C4H12F10N2Th2 in P21/c, no. 14 by r²SCAN+rVV10 shifted to the HSE06 gap => energy at which direct absorption first reaches 1 per micrometre 9.16 eV, theoretical onset energy in excess of the band gap Eg 0.10 eV, energy at which direct absorption first reaches 10 per micrometre 9.39 eV, direct contribution to the absorption coefficient at 589 nm 0.00 per μm, maximum theoretical PV efficiency for a 0.5-micrometer-thick absorber (direct absorption only) 0.0 %
Mg3(TeO3)2Cl2 in C2/m by r²SCAN+rVV10 => effective mass of electrons in the layer plane 0.85 m_0, electron DOS mass mde 1.5 m_0, NC (300 K) 4.5e+19 per cm³, energy difference between the first and second conduction bands 0.81 eV, mh* 3.0 m_0, effective hole mass in the layer plane 4.6 m_0
Na2CaZnBi2 in Pmc21 by r²SCAN+rVV10 => orbital-resolved DOS at EF for Ca 3d (eV⁻¹ per Ca atom) 0.001, orbital-resolved DOS at EF for Zn 3d (eV⁻¹ per Zn atom) 0.00, orbital-resolved DOS at EF for Bi 6s (eV⁻¹ per Bi atom) 0.00, orbital-resolved DOS at EF for Bi 6p (eV⁻¹ per Bi atom) 0.007
AgMn3I8 in C2/m, no. 12 by r²SCAN+U+rVV10 => ħω_p 0.97 eV, √⟨v_F²⟩ 1.93 ×10⁵ m/s, electrical resistivity times electron MFP 114 ×10⁻¹⁶ Ω m², minimum plasma energy ħω_p 0.71 eV, largest intraband plasma frequency 1.10 eV, figure of merit ρλ along the optimal transport axis 90.3 ×10⁻¹⁶ Ω m²
MgTi2O4 in P21, no. 4 by r²SCAN+U => average QTAIM charge of Mg 1.76 e, average QTAIM charge of Ti 2.00 e, average QTAIM charge of O -1.44 e
Ti6MoCo in I4/mmm by r2SCAN => bulk elastic modulus 122 GPa
PbS in P63/mmc, no. 194 by r²SCAN+rVV10 => theoretical electronic band gap 1.65 eV [expt.: PbS (cubic, Fm-3m): band gap = 0.41 eV (298 K)]
Co14NiPt in Amm2, no. 38 by r2SCAN => D(EF) with spin-orbit interaction 0.80 per eV per atom, cohesive energy including spin-orbit coupling 4.65 eV atom⁻¹
VPd3Pt2 in Cmmm, no. 65 by r2SCAN => D(EF) with spin-orbit interaction 0.96 per eV per atom
CaY3Pt4 in I4/mmm, no. 139 by r2SCAN => D(EF) with spin-orbit interaction 0.48 per eV per atom, cohesive energy including spin-orbit coupling 5.53 eV atom⁻¹
BaSr2Fe2O6 in I4/mmm by r2SCAN => mean combined spin moment of each Fe atom and the polarization it induces 4.69 μB
FrK2As in Fm-3m, no. 225 by r²SCAN+rVV10 shifted to the HSE06 gap => n(0) 2.63, optical dielectric constant 6.93, 589 nm refractive index 3.24, energy at which direct absorption first reaches 1 per micrometre 1.33 eV, theoretical onset energy in excess of the band gap Eg 0.04 eV, energy at which direct absorption first reaches 10 per micrometre 1.97 eV
BiSc(BO3)2 in R-3, no. 148 by r2SCAN => in-plane (ab) electron effective mass 1.1 m_0, electron effective mass along [001] 1.1 m_0
Fr2LiGdI6 in Fm-3m, no. 225 by r²SCAN+rVV10 shifted to the HSE06 gap => energy at which direct absorption first reaches 10 per micrometre 4.85 eV, direct contribution to the absorption coefficient at 589 nm 0.00 per μm, maximum theoretical PV efficiency for a 0.5-micrometer-thick absorber (direct absorption only) 0.1 %
Nb2V3Ge in P63/mmc by r2SCAN => magnitude of the V quadrupole coupling constant 1.54 MHz, highest V NQR frequency 0.306 MHz, Ge-site Vzz -6.35 ×10²¹ V/m², asymmetry parameter of the electric field gradient at Ge 0.00, magnitude of the Ge quadrupole coupling constant 30.1 MHz, highest Ge NQR frequency 5.01 MHz
C12H10ClIN2 in P-1, no. 2 by r²SCAN+rVV10 => stiffness coefficient c45 0.1 GPa, stiffness coefficient c46 0.5 GPa, stiffness coefficient c56 0.2 GPa
Rb2HfSi2O7 in P21/m, no. 11 by r²SCAN shifted to the HSE06 gap => energy at which direct absorption first reaches 1 per micrometre 7.10 eV, theoretical onset energy in excess of the band gap Eg 0.59 eV, energy at which direct absorption first reaches 10 per micrometre 7.53 eV, direct contribution to the absorption coefficient at 589 nm 0.00 per μm, maximum theoretical PV efficiency for a 0.5-micrometer-thick absorber (direct absorption only) 0.0 %
Ba2LaNbO6 in Pn-3 by r²SCAN shifted to the HSE06 gap => n(0) 2.05, optical dielectric constant 4.22, 589 nm refractive index 2.10, Abbe number (νd) 30, energy at which direct absorption first reaches 1 per micrometre 4.78 eV, theoretical onset energy in excess of the band gap Eg 0.22 eV
Al2MoO4(TeO3)2 in Pnma, no. 62 by r2SCAN => Te 5p PDOS per atom integrated over occupied states 1.9, normalized first moment of the occupied Te 5p projected density of states about the VBM -4.16 eV, O 2p PDOS per atom integrated over occupied states 5.0, normalized first moment of the occupied O 2p projected density of states about the VBM -2.67 eV
In4GaBi3 in C2/m, no. 12 by r²SCAN+rVV10 => reflectivity (450 nm) 83 %, reflectivity (550 nm) 83 %, reflectivity (633 nm) 82 %, reflectivity (650 nm) 82 %
Y2Rh3Si in R-3m, no. 166 by r2SCAN => ⟨V_Bader⟩(Y) 14.4 Å³, ⟨V_Bader⟩(Rh) 20.0 Å³, ⟨V_Bader⟩(Si) 14.5 Å³
Co3Al4 in R-3m by r2SCAN => formation enthalpy -0.40 eV atom⁻¹
EuCo2Al9 in P6/mmm, no. 191 by r2SCAN => formation enthalpy -0.40 eV atom⁻¹
CuRhSe2 in P21/m, no. 11 by r2SCAN => Cu-site Vzz -7.41 ×10²¹ V/m², asymmetry parameter of the electric field gradient at Cu 0.28, magnitude of the Cu quadrupole coupling constant 39.4 MHz, highest Cu NQR frequency 20.0 MHz, Rh-site Vzz 4.82 ×10²¹ V/m², asymmetry parameter of the electric field gradient at Rh 0.14
Ba6InGa2 in Immm by r2SCAN => V/N 44.6 Å3/atom
TiNiSi in F-43m by r2SCAN => conduction-band effective mass 0.96 m_0
LaPt2GaAl in P4/nmm, no. 129 by r2SCAN => reflectivity (450 nm) 50 %, reflectivity (550 nm) 51 %, reflectivity (633 nm) 60 %, reflectivity (650 nm) 62 %
Rb3NdTm2Te6 in C2/m, no. 12 by r²SCAN+rVV10 => minimum thulium–tellurium bond distance d_min 3.07 Å, minimum neodymium–tellurium bond distance d_min 3.17 Å, minimum rubidium–tellurium bond distance d_min 3.56 Å
Y2CoPd in P4/mmm, no. 123 by r2SCAN => magnetisation μ0M 0.12 T, spin polarization P at the Fermi energy 30 %
Rb2NaZn2H5C4O14 in P21/c, no. 14 by r²SCAN+rVV10 shifted to the HSE06 gap => refractive index at 589 nm for light polarized along b 1.53, refractive index (589 nm, nearly ⊥ ab plane) 1.64, refractive index at 589 nm for light polarized at 5° to a 1.65
Y6PdSe3S2 in C2/m, no. 12 by r2SCAN => ħω_p 2.53 eV, √⟨v_F²⟩ 3.72 ×10⁵ m/s, electrical resistivity times electron MFP 30.3 ×10⁻¹⁶ Ω m², minimum plasma energy ħω_p 1.94 eV, largest intraband plasma frequency 2.91 eV, figure of merit ρλ along the optimal transport axis 24.3 ×10⁻¹⁶ Ω m²
Cs2KSmCl6 in Fm-3m by r²SCAN+rVV10 => minimum samarium–chlorine bond distance d_min 2.67 Å, minimum potassium–chlorine bond distance d_min 2.92 Å, minimum cesium–chlorine bond distance d_min 3.96 Å